First-principles data

crystal	space group	theory	DOS at E_F [per eV per atom]
CrGaMnN	P-3m1	DFT (r2SCAN)	0.46
GdCo2Si2	I4/mmm	DFT (r2SCAN)	0.40
ZrTiPd4	Cmcm	DFT (r2SCAN)	0.69
La2Pd6Sb3	P-62m	DFT (r2SCAN)	0.35
PdRhSn4	P4/mmm	DFT (r2SCAN)	0.36
N2SU2	P-3m1	DFT (r2SCAN)	0.81
Ge3Pd2RuSc3	Amm2	DFT (r2SCAN)	0.45
Ga12SnZn6	R-3m	DFT (r2SCAN)	0.35
Cr3MoN	Pm-3m	DFT (r2SCAN)	0.48
AlCuPt	C2/m	DFT (r2SCAN)	0.34
Co2NNiPd	P4/mmm	DFT (r2SCAN)	0.68
Ti2Ru3Ga	P4/mmm	DFT (r2SCAN)	0.41
Zr3V4Fe2	P-1	DFT (r2SCAN)	0.79
CoGe3Sc	Cmmm	DFT (r2SCAN)	0.50
InNb6Sn	Pm-3	DFT (r2SCAN)	1.49
Cr3Fe	P2/m	DFT (r2SCAN)	0.11
AuMgSb	F-43m	DFT (r2SCAN)	0.13
Cu4La3Ni2	C2/m	DFT (r2SCAN)	0.75
Sc6Te8Y	Fm-3m	r²SCAN+rVV10	0.54
Al2Ga12Mg5	C2/m	DFT (r2SCAN)	0.29
Al3Ge2La	P6_3/mmc	DFT (r2SCAN)	0.38
Sc2Pt2InAl3	Cm	DFT (r2SCAN)	0.37
BaCu2Sn	R-3m	DFT (r2SCAN)	0.33
CeN2SbU	I4mm	DFT (r2SCAN)	0.055
NiRh4Zn2Sn	P4/mmm	DFT (r2SCAN)	0.24